Formula  Space group  Functional  Share of the equilibrium shape on its main form of face [%]  Elongation of the equilibrium shape  Formation energy of a 5 nm particle [eV per atom]
tetragonal Ra2BaZrO5 (radium barium zirconium oxide)  P4mm, no. 99  r2SCAN  50  1  -3.034